compound & space group & case & functional & result \\
\hline
LiCuAl$_{2}$Se$_{4}$ & I$\bar{4}$2m, no. 121 & - & HSE06 & lowest Γ-point phonon frequency excluding acoustic modes (imaginary reported as negative) 79.54 cm-1 \\
ZrPt$_{5}$Sb & P4/mmm, no. 123 & - & HSE06 & lowest Γ-point phonon frequency excluding acoustic modes (imaginary reported as negative) 80.80 cm-1 \\
MgSnO$_{2}$ & I4mm, no. 107 & (100)-plane biaxial strain: +0.5% & rVV10 & lowest Γ-point phonon frequency excluding acoustic modes (imaginary reported as negative) 199.3 cm-1 \\
SrZnWO5 & C2/c & - & r2SCAN & lowest Γ-point phonon frequency excluding acoustic modes (imaginary reported as negative) -136.2 cm-1 \\
Cd$_{6}$S$_{3}$Se$_{2}$Te & P$\bar{4}$m2, no. 115 & - & PET-OMat-S (machine-learned potential) & lowest Γ-point phonon frequency excluding acoustic modes (imaginary reported as negative) 25.91 cm-1; isotropic average of the lattice thermal conductivity tensor at room temperature 4.810 W/m·K; κ$_{lat}$ ⊥ c at room temperature 5.061 W/m·K; lattice thermal conductivity κ$_{L}$ along c at room temperature 4.309 W/m·K; isotropic average of the lattice thermal conductivity tensor at room temperature in the absence of isotopic disorder 4.898 W/m·K \\
AlB$_{3}$AsSb$_{3}$ & Pmm2, no. 25 & - & HSE06 & lowest Γ-point phonon frequency excluding acoustic modes (imaginary reported as negative) 98.20 cm-1 \\
Sc3As2S & Immm & at 10 GPa & r2SCAN & lowest Γ-point phonon frequency excluding acoustic modes (imaginary reported as negative) 121.9 cm-1 \\
Ni6Zn2N & Fm-3m & - & HSE06 & lowest Γ-point phonon frequency excluding acoustic modes (imaginary reported as negative) 116.7 cm-1 \\
K$_{3}$Ta$_{2}$BiO$_{9}$ & P$\bar{3}$m1, no. 164 & (0001)-plane biaxial strain: +2.25% & PBEsol & lowest Γ-point phonon frequency excluding acoustic modes (imaginary reported as negative) 115.4 cm-1 \\
LaIn2NC2 & P-3m1 & - & WC & lowest Γ-point phonon frequency excluding acoustic modes (imaginary reported as negative) -167.9 cm-1 \\
ordered In$_{0.25}$Al$_{0.75}$P$_{0.5}$Sb$_{0.5}$ & R3m, no. 160 & +1.5% (0001) biaxial strain, out-of-plane dimension fixed & HSE06 & lowest Γ-point phonon frequency excluding acoustic modes (imaginary reported as negative) 47.20 cm-1 \\
Mg$_{3}$BN$_{3}$ & P4/mmm, no. 123 & Pmmm initial structure & PBEsol & lowest Γ-point phonon frequency excluding acoustic modes (imaginary reported as negative) 144.7 cm-1; isotropic average of the lattice thermal conductivity tensor at room temperature 15.84 W/m·K; κ$_{lat}$ ⊥ c at room temperature 18.27 W/m·K; isotropic average of the lattice thermal conductivity tensor at room temperature in the absence of isotopic disorder 16.31 W/m·K \\